Calculated properties

formula	space group	functional	hole effective mass m_h* harmonically averaged over directions [m₀]
CaZn3O4	No. 160	DFT (r2SCAN)	1.102